PBEsol + non-self-consistent spin-orbit coupling on rescaled r2SCAN geometries predicts that a free-standing 1.82 nm thick (111) film of Mo (space group Im-3m) (20 atomic layers) has a density of states at the Fermi level of 0.552 states/(eV atom).
r2SCAN+rVV10 gives the etch step (*Ge)3GeCl + H2O(g) → (*Ge)3Ge(OH) + HCl(g) (H2O replacing Cl) on chlorine-terminated germanium (111) with one Ge-Cl bond per top-layer atom (A_cell = 1.25 nm²) (remark: its k-points omit Γ, so the gap may be too wide) a slab LUMO energy vs. vacuum after reaction, with any gas-phase product removed of -4.84 eV.
HSE06 gives an interstitial Ta atom in Si2ON2 (disilicon dinitride oxide) (space group No. 36) a nearest-neighbour Ta–O distance, charge state +4 of 2.04 angstrom, a nearest-neighbour Ta–O distance, charge state +3 of 2.09 angstrom, a nearest-neighbour Ta–O distance, charge state +2 of 2.20 angstrom, a nearest-neighbour Ta–O distance, charge state +1 of 2.25 angstrom, a nearest-neighbour Ta–N distance, charge state 0 of 2.26 angstrom and a nearest-neighbour Ta–N distance, charge state -1 of 2.20 angstrom.
PBEsol predicts that a single scandium adatom on the scandium-terminated (111) face of CsCl-structured ScAl (ideal bulk truncation, energetically most favorable termination) (remark: the same calculation in r2SCAN missed its lab check on pure metals' adatoms; this ideal face wouldn't be stable in equilibrium) has an activation energy for migration of 0.94 eV and an Ea of diffusion, formation energy included, stoichiometric crystal at 300 °C of 1.81 eV.
optB88-vdW on rev-vdW-DF2 geometries gives an ordered monolayer of the alkyne C6H10 (R-C≡CH → RCC* + ½ H2, R = butyl) on clean TiN(100) surface (remark: not checked against measurements; a small difference, which magnifies errors) a ΔE per added molecule (3.20 → 3.74 molecules/nm², ΔE < 0 favorable) of -0.8 eV and a ΔE per added molecule (3.74 → 4.48 molecules/nm², ΔE < 0 favorable) of -0.4 eV.
optB88-vdW//rev-vdW-DF2 gives the reaction SiC* → C* + Si* on Al-terminated γ-TiAl(110) (remark: not checked against measurements) a reaction energy E_rxn, non-interacting separate adsorbates of 0.53 eV.
ωB97X-D3(BJ) gives gaseous SiHFI⁻ (singlet, anion of: fluoroiodosilyl radical) a distance between the silicon and hydrogen atoms of 1.539 angstrom, a distance between the silicon and fluorine atoms of 1.673 angstrom, a distance between the silicon and iodine atoms of 2.648 angstrom, a bond angle ∠(F–Si–H) of 96 deg, a bond angle ∠(F–Si–I) of 98 deg and a bond angle ∠(H–Si–I) of 90 deg.
r2SCAN+rVV10 on rescaled r2SCAN geometries predicts that the bound H–vacancy pair, with the vacancy on the V site, in VSi2 (vanadium disilicide) (space group No. 180) (H coordinated by 1 V and 2 Si) (remark: not checked against measurements) has a binding energy of interstitial hydrogen to the vacancy excluding ZPE (positive for attraction) of 0.46 eV and a trapping energy of interstitial hydrogen at the vacancy (positive if trapping is favourable, including r2SCAN zero-point energy) of 0.50 eV.
PBE0-D3(BJ)//ωB97X-D3(BJ) gives the vapor-phase elimination of atomic I from VI4 to give VI3 (remark: not checked against measurements) a bond dissociation energy (BDE) at 0 K of 1.79 eV.
PBEsol predicts that W-site Mn impurity at the screw dislocation (b = 1/2⟨111⟩) in W (tungsten) (space group No. 229) (b = 1/2⟨111⟩, ξ ∥ ⟨111⟩, defect repeated periodically every 8.2 Å along the line) (remark: the same calculation in r2SCAN missed its lab check) has a defect–dislocation interaction energy, with attraction counted as positive of 0.51 eV.
ωB97M-V/SMD//B3LYP-D4 gives the second transition state in the aqueous cleavage of the Si-O bond of Si(C3H7)(OH)2-OSiH3 (a cluster model of a low-k film or a silane's monolayer) by acid hydrolysis with H3O⁺ (3 further explicit waters, etchant at 1 mol/L, associative path; at this point: Si-O breaks and H transfer) a bond order (Wiberg) of the Si–O linkage to the departing fragment of 0.27, an IAO partial charge of the central Si of 1.79 e and an intrinsic atomic orbital (IAO) charge of the departing oxygen of -0.85 e.
r2SCAN+rVV10 predicts that the reaction Al-O + H2O → Al-OH + H-O of one molecule with one Al-O bond in amorphous HfAl2O5 (at one 1.75 Å bond picked as typical, with the attacked Al bonded to 4 O, and the leaving O to 1 Al and 2 Hf at angles of 96° and 126° to the bond, with the molecule beside it, before it reacts) (remark: a learned potential made the glass; other bonds change too) has an interatomic distance from the attacked Al center to the leaving-group O of 1.75 angstrom, a distance between the attacked Al and the O of the molecule of 2.05 angstrom, a separation between the incoming molecule's O and the transferred H of 1.00 angstrom and a distance between the leaving O and the transferred H of 2.49 angstrom.
RPBE predicts that the Σ5 (001) twist grain boundary in C11b WSi2 (remark: not checked against measurements; a lower structure may exist; the cut leaves faces that lie above the crystal's plain ones) has a W_sep (work of separation) of 2.91 J m⁻².
HSE06//r2SCAN+rVV10 gives the reaction NH2(surface) + HCl(g) → Cl(surface) + NH3(g) on rearranged form of α-cristobalite SiO2(101) with NH2, after replacing 4.9 NH2 per nm² by Cl (1.63 nm² slab cell) (remark: not checked against measurements; the surface is metastable, as it has a lower form) a mean differential reaction energy over the range from zero to this coverage of -0.27 eV and an average ΔE of reaction over the coverage range from 3.7 per nm² to the present coverage of -0.23 eV.
PBEsol ΔSCF on r2SCAN geometries gives a C substitutional on O adjacent to a C substitutional on Al in α-alumina (charge -3, atom: C with 1 C at 1.25 Å and 1 Al at 2.06 Å, part of the defect) (remark: such values missed their lab check; less sure, as charge may have moved towards the hole) a C 1s core-level shift with respect to C_Al in the +1 charge state of -8.88 eV.
r2SCAN predicts that an O atom (bonded to 1 In and 3 Zn; 3.21 Å from the defect) at an O vacancy holding one H (charge -1; as H on metal; the missing O was bonded to 2 In and 1 Ga; nearest metals Zn at 1.7 Å, In at 2.0 Å, In at 2.5 Å, Zn at 3.0 Å and Ga at 3.5 Å) in a-InGaZnO4 (cooling rate 270 K/ps) (remark: such values missed their lab check; a learned potential made the glass; it may ionize in a larger cell; metals trap two of the electrons, and in HSE06 such forms are almost never as stable as charge +1; the sign means little, as η is near 1) has an oxygen-17 quadrupolar coupling C_Q of 2.25 MHz and a η (EFG) of 0.94.
rev-vdW-DF2 predicts that SiCl2F adsorbed on Si-terminated ZrSi2(021) (axes c < a < b) (remark: this method missed its lab check) has a formation energy w.r.t. HF(g) + SiH4(g) + HCl(g) + H2(g) of -3.90 eV.
RPBE ΔSCF on r2SCAN+rVV10 geometries gives an O atom (bonded to C; O-C 1.16 Å; one of 2 alike) of gaseous dicobalt octacarbonyl (Co2(CO)8) (isolated molecule) an EB(O 1s) (E_vac = 0, calibrated to one experimental line) of 538.62 eV and an EB(O 1s) − EB(O 1s of O bonded to 2 H in gas-phase H2O) of -1.28 eV.
CCSD(T)//ωB97X-D3(BJ) gives the NH2⁻ + Ti(NH2)3 fragmentation channel in DEA to gaseous Ti(NH2)4 (remark: not checked against measurements) a reaction threshold energy from thermochemistry at 0 K of 3.07 eV.
r2SCAN+rVV10 gives P42/nmc tetragonal ZrO2, Ba on 3.12% of cation sites, compensating O vacancies on 1.56% of O sites (-2% biaxial strain relative to the polar phase's (111) plane, lowest-energy orientation for this phase, one Zr31BaO63 SQS cell) (remark: the tetragonal cell is distorted, and is tetragonal only on average) an effective coordination of Ba atoms of 7.5, an average bond length of Ba of 2.588 angstrom, an effective coordination of Zr atoms of 6.5, an average bond length of Zr of 2.142 angstrom, an effective coordination of O atoms of 3.3 and an average bond length of O of 2.146 angstrom.
PBEsol + Boltzmann transport with a constant mean free path predicts that Pd3Pb (space group No. 221) (DFT-r2SCAN optimised crystal structure) (remark: not checked against measurements) has a three-axis-averaged transverse orbital Δρ/ρ(0) at Bℓ = 100 T nm (ℓ the mean free path) of 3.8 %, a three-axis-averaged transverse orbital Δρ/ρ(0) at Bℓ = 1000 T nm (ℓ the mean free path) of 93 %, an orbital Δρ∥/ρ0 averaged over three axes at Bℓ = 100 T·nm of 0.88 % and an orbital Δρ∥/ρ0 averaged over three axes at Bℓ = 1000 T·nm of 4.8 %.
ωB97X-D3(BJ) gives the product complex of the gas-phase reaction Si(CH3)2(N(CH3)2)2 + Si(CH3)(OSiH3)3 → Si(CH3)3(N(CH3)2) + Si(OSiH3)3(N(CH3)2) (singlet; second reactant: a molecular model of a methyl; surface modeled: a low-k organosilicate) a molar entropy at 298 K and 1 bar referenced to the isolated reactants of -198.9 J/(mol K) and an overall charge on the first reactant's atoms by Hirshfeld (stockholder) partitioning of 0.10 e.
LC-ωPBE-D3(BJ)/SMD//B3LYP-D4 gives the aqueous cleavage of the Ga-P bond of GaCl2(H2O)-PH2 (a cluster model of GaP) by HCl (3 further explicit waters, etchant at 1 mol/L, its parts already together, a path on which the metal first binds the new group) (remark: this method missed its lab check; includes the metal's uptake of water; the metal may hold too few waters) a ΔG of the reactant complex vs. separated reactants (25 °C) of 5.5 kJ mol⁻¹, a Gibbs free energy change from the isolated reactants to the first transition state, which involves hydrogen transfer, at 25 °C of 22.9 kJ mol⁻¹, a Gibbs energy of the first intermediate relative to the separated reactants (with the bond whole and no new group other than water on the metal, 25 °C) of -7.3 kJ/mol, a ΔG‡(TS2) with respect to the separated reactants for Ga–Cl bond formation at 25 °C of 10.8 kJ mol⁻¹, a ΔG(separated reactants → Int2) at 25 °C, with the bond still intact and a new ligand other than water on the metal of -25.1 kJ mol⁻¹ and a Gibbs free energy of the product complex relative to the separated reactants at 25 °C of -42.0 kJ mol⁻¹.
r2SCAN + a wind-force scattering model predicts that the migration of a lattice Al atom into a neighboring V_Al site in ZrAl (space group No. 63) (jump distance 4.27 Å, fractional displacement (0, 0, 1)) (remark: this method missed its lab check; rough, as its electronic state may switch along the path; not relaxed in its magnetic state; another atom leaves its site on the way; the calculated sign isn't robust; its sign is often wrong in transition metals) has a wind effective valence times resistivity, K, with the current parallel to the atomic jump (negative sign for a wind force along the electron flow) of -43 μΩ-cm.